Computed values

- bare Cu(111), reaction [C6H13S]* + HfCl4 → Cl* + [C6H13S]HfCl3 at a full inhibitor layer of hexanethiol (bound by HexSH → C6H13S* + ½ H2; 6.1 per nm²), 1.48 nm² cell, gas at 10 Pa: transition-state theory on rev-vdW-DF2//r²SCAN+rVV10 (remark: not checked against measurements; from a constrained structure, not a true saddle; with estimated vibrations) log10 k_fwd (k_fwd in s⁻¹, adsorbed reactant) at 250 °C -21.7
- β-Si3N4(0001) with 6.0 Si-H and 6.0 NH per nm², reaction BuSH → SBu* + H* (by S-H scission, opening one of the surface's Si-N bonds; BuSH = butanethiol), 1.50 nm² cell, gas at 10 Pa: transition-state theory on rev-vdW-DF2//r²SCAN+rVV10 (remark: this method missed its lab check on sticking probabilities; a lower path may exist; with estimated vibrations) log10 k_fwd (k_fwd in s⁻¹, adsorbed reactant) at 250 °C -6.4
- Si(100)-(2×1) with two H per dimer, one on each dimer atom, reaction RuCpEt(CO)2 → Ru(C5H5)(CO)2* + Et* (opening one of the surface's Si-Si bonds; RuCpEt(CO)2 = dicarbonyl(cyclopentadienyl)(ethyl)ruthenium), 1.18 nm² periodic slab, gas held at 10 Pa: transition-state theory on HSE06-D3(BJ)//r²SCAN+rVV10 (remark: r2SCAN+rVV10 missed its lab check on sticking probabilities; with estimated vibrations) log10 k_fwd (k_fwd in s⁻¹, adsorbed reactant) at 250 °C -8.1
- bare (110) face of tungsten, reaction SiH3(NiPr2) → SiH2(NiPr2)* + H* (SiH3(NiPr2) = (diisopropylamino)silane) at a full inhibitor layer of butanethiol (bound by BuSH → C4H9* + S* + ½ H2; 2.7 per nm²), less one molecule per cell,, 1.48 nm² periodic slab, gas held at 10 Pa: transition-state theory on optB88-vdW//r²SCAN+rVV10 (remark: not checked against measurements; from a constrained structure, not a true saddle; with estimated vibrations) log10 k_fwd (k_fwd in s⁻¹, adsorbed reactant) at 250 °C 11.9
- amorphous WO3 with 4.1 × 10¹⁴ OH/cm² (model of W native oxide), reaction MoO2Cl2 → MoO2Cl* + Cl*, 1.46 nm² periodic slab, gas held at 10 Pa: transition-state theory on ωB97M-V//r²SCAN+rVV10 (remark: r2SCAN+rVV10 missed its lab check on sticking probabilities; one patch of a glass that a learned potential made; the saddle may be that of another motion; with estimated vibrations) log10 k_fwd (k_fwd in s⁻¹, adsorbed reactant) at 250 °C 8.2
- a-SiO2 with a surface OH coverage of 4.1 per nm², reaction O-[C3H9Si]* + MoO2Br2 → O-MoOBr2(O[C3H9Si])* at a full inhibitor layer of (dimethylamino)trimethylsilane (bound by SiMe3(NMe2) + H* → SiC3H9* + C2H7N; 2.8 per nm²), 1.45 nm² periodic slab, gas held at 10 Pa: transition-state theory on ωB97M-V//r²SCAN+rVV10 (remark: not checked against measurements; one patch of a glass that a learned potential made; the slab has a lower form; with estimated vibrations) log10 k_fwd (k_fwd in s⁻¹, adsorbed reactant) at 400 °C 0.6
- pristine TiN(100), reaction [C6H6N]* + Mo(NtBu)2(NMe2)2 → NMe2* + [C6H6N]Mo(NtBu)2(NMe2) (Mo(NtBu)2(NMe2)2 = bis(tert-butylimido)bis(dimethylamido)molybdenum) at a full inhibitor layer of aniline (bound by aniline → C6H6N* + ½ H2; 4.5 per nm²), 1.78 nm² periodic slab, gas held at 10 Pa: transition-state theory on rev-vdW-DF2//r²SCAN+rVV10 (remark: not checked against measurements; from a constrained structure, not a true saddle; its electronic state is in doubt; with estimated vibrations) log10 k_fwd (k_fwd in s⁻¹, adsorbed reactant) at 250 °C -50.6
- wurtzite CoO(0001) with 5.7 bridging OH per nm² (a model of native cobalt oxide), reaction MoCl5 → MoCl4* + Cl* at a full inhibitor layer of butanethiol (bound by BuSH + OH* → C4H9S* + H2O; 5.7 per nm²), 1.40 nm² periodic slab, gas held at 10 Pa: transition-state theory on HSE06-D3(BJ)//r²SCAN+rVV10 (remark: not checked against measurements; a higher saddle may lie on the way; a surface atom is drawn up, over an unknown barrier; from a constrained structure, not a true saddle; its electronic state is in doubt; the top may be a constrained point on the way into the layer; with estimated vibrations) log10 k_fwd (k_fwd in s⁻¹, adsorbed reactant) at 400 °C -3.6
- a-Al2O3 with a surface OH coverage of 7.2 per nm², reaction [C5H7O2]* + Mo(NtBu)2(NMe2)2 → NMe2* + [C5H7O2]Mo(NtBu)2(NMe2)* (Mo(NtBu)2(NMe2)2 = bis(tert-butylimido)bis(dimethylamido)molybdenum) at a full inhibitor layer of acetylacetone (enol) (bound by Hacac + OH* → C5H7O2* + H2O; 3.6 per nm²), less one molecule per cell,, 1.11 nm² periodic slab, gas held at 10 Pa: transition-state theory on HSE06-D3(BJ)//r²SCAN+rVV10 (remark: not checked against measurements; a lower path may exist; crowded by its periodic images; one patch of a glass that a learned potential made; the slab has a lower form; with estimated vibrations) log10 k_fwd (k_fwd in s⁻¹, adsorbed reactant) at 250 °C -20.4
- a-HfO2 with a surface OH coverage of 6.7 per nm², reaction [C4H9O3P]H* + MoCl5 → [C4H9O3P]MoCl4* + HCl at a full inhibitor layer of butylphosphonic acid (bound by BuPO3H2 + OH* → PC4H10O3* + H2O; 3.3 per nm²), less one molecule per cell,, 1.19 nm² periodic slab, gas held at 10 Pa: transition-state theory on optB88-vdW//r²SCAN+rVV10 (remark: not checked against measurements; from a constrained structure, not a true saddle; one patch of a glass that a learned potential made; the true top may be higher; with estimated vibrations) log10 k_fwd (k_fwd in s⁻¹, adsorbed reactant) at 400 °C 0.1
- bare (0001) face of cobalt, reaction [C4H9S]* + Ru(EtCp)2 → EtCp* + [C4H9S]Ru(EtCp) (Ru(EtCp)2 = bis(ethylcyclopentadienyl)ruthenium) at a full inhibitor layer of butanethiol (bound by BuSH → C4H9S* + ½ H2; 6.1 per nm²), less one molecule per cell,, 1.47 nm² periodic slab, gas held at 10 Pa: transition-state theory on optB88-vdW//r²SCAN+rVV10 (remark: not checked against measurements; a structure isn't fully relaxed; an inhibitor lifts off the surface, over an unknown barrier; from a constrained structure, not a true saddle; with estimated vibrations) log10 k_fwd (k_fwd in s⁻¹, adsorbed reactant) at 250 °C -21.2
- a-Ta2O5 with a surface OH coverage of 4.7 per nm², reaction HfCp2Cl2 → HfC10H10Cl* + Cl* (HfCp2Cl2 = dichlorobis(cyclopentadienyl)hafnium), 1.27 nm² periodic slab, gas held at 10 Pa: transition-state theory on ωB97M-V//r²SCAN+rVV10 (remark: r2SCAN+rVV10 missed its lab check on sticking probabilities; one patch of a glass that a learned potential made; the slab has a lower form; with estimated vibrations) log10 k_fwd (k_fwd in s⁻¹, adsorbed reactant) at 250 °C 4.9
- bare (0001) face of ruthenium, reaction HfCp2Cl2 → C10H9Cl2Hf* + H* (by C-H scission; HfCp2Cl2 = dichlorobis(cyclopentadienyl)hafnium) at a full inhibitor layer of acetic acid (bound by AcOH → C2H3O2* + ½ H2; 7.6 per nm²), less one molecule per cell,, 1.57 nm² periodic slab, gas held at 10 Pa: transition-state theory on optB88-vdW//r²SCAN+rVV10 (remark: not checked against measurements; with estimated vibrations) log10 k_fwd (k_fwd in s⁻¹, adsorbed reactant) at 250 °C -12.3
- Cu2O(100) with 5.6 bridging OH per 100 Å² (model for the native oxide on copper), reaction HfCl4 → HfCl3* + Cl* at a full inhibitor layer of butylphosphonic acid (bound by BuPO3H2 + OH* → PC4H10O3* + H2O; 5.6 per nm²), 1.43 nm² periodic slab, gas held at 10 Pa: transition-state theory on HSE06-D3(BJ)//r²SCAN+rVV10 (remark: not checked against measurements; a surface atom is drawn up, over an unknown barrier; from a constrained structure, not a true saddle; with estimated vibrations) log10 k_fwd (k_fwd in s⁻¹, adsorbed reactant) at 250 °C -44.4
- amorphous MoO3 with 4.1 OH per nm² (a model of molybdenum's native oxide), reaction [C6H6N]* + MoO2Cl2 → Cl* + [C6H6N]MoO2Cl at a full inhibitor layer of aniline (bound by aniline + OH* → C6H6N* + H2O; 2.7 per nm²), 1.46 nm² cell, gas at 10 Pa: transition-state theory on optB88-vdW//r²SCAN+rVV10 (remark: not checked against measurements; an unconfirmed saddle; one patch of a glass that a learned potential made; with estimated vibrations) log10 k_fwd (k_fwd in s⁻¹, adsorbed reactant) at 400 °C 3.6
- bare (110) face of molybdenum, reaction MoO2(acac)2 → C10H13MoO6* + H* (by C-H scission; MoO2(acac)2 = bis(acetylacetonato)dioxomolybdenum) at a full inhibitor layer of aniline (bound by aniline → C6H6N* + ½ H2; 2.6 per nm²), 1.54 nm² periodic slab, gas held at 10 Pa: transition-state theory on rev-vdW-DF2//r²SCAN+rVV10 (remark: not checked against measurements; with estimated vibrations) log10 k_fwd (k_fwd in s⁻¹, adsorbed reactant) at 250 °C -3.2
- Si0.5Ge0.5(100)-(2×1):H (1 H per dimer atom), reaction Ge-H* + BuSH → Ge-SBu* + H2 (BuSH = butanethiol), 1.22 nm² periodic slab, gas held at 10 Pa: transition-state theory on rev-vdW-DF2//r²SCAN+rVV10 (remark: this method missed its lab check on sticking probabilities; one random arrangement of the alloy; with estimated vibrations) log10 k_fwd (k_fwd in s⁻¹, adsorbed reactant) at 250 °C -2.2
- hydroxylated monoclinic ZrO2 (-111) surface with a bridging OH density of 4.5 nm⁻², reaction Ru(tmm)(CO)3 → Ru(tmm)(CO)2* + CO (Ru(tmm)(CO)3 = tricarbonyl(trimethylenemethane)ruthenium) at a full inhibitor layer of bis(dimethylamino)dimethylsilane (bound by SiMe2(NMe2)2 + H* → SiC4H12N* + C2H7N; 2.3 per nm²), 1.33 nm² periodic slab, gas held at 10 Pa: transition-state theory on rev-vdW-DF2//r²SCAN+rVV10 (remark: not checked against measurements; from a constrained structure, not a true saddle; the reference layer relaxed to a lower form; with estimated vibrations) log10 k_fwd (k_fwd in s⁻¹, adsorbed reactant) at 250 °C -44.3
- pristine C54-TiSi2(001), reaction MoCl5 → MoCl4* + Cl* at a full inhibitor layer of trimethoxy(propyl)silane (bound by Si(nPr)(OMe)3 → SiC5H13O2* + CH3O*; 1.3 per nm²), 1.57 nm² periodic slab, gas held at 10 Pa: transition-state theory on rev-vdW-DF2//r²SCAN+rVV10 (remark: not checked against measurements; an unconfirmed saddle; its electronic state is in doubt; other bonds change too; the inhibitors move aside, over an unknown barrier; the slab has a lower form; with estimated vibrations) log10 k_fwd (k_fwd in s⁻¹, adsorbed reactant) at 400 °C 12.3
- amorphous TiO2 with 4.1 OH per nm², reaction RuCpEt(CO)2 → Ru(C5H5)Et(CO)* + CO (RuCpEt(CO)2 = dicarbonyl(cyclopentadienyl)(ethyl)ruthenium), 1.46 nm² cell, gas at 10 Pa: transition-state theory on HSE06-D3(BJ)//r²SCAN+rVV10 (remark: r2SCAN+rVV10 missed its lab check on sticking probabilities; one patch of a glass that a learned potential made; with estimated vibrations) log10 k_fwd (k_fwd in s⁻¹, adsorbed reactant) at 250 °C -8.4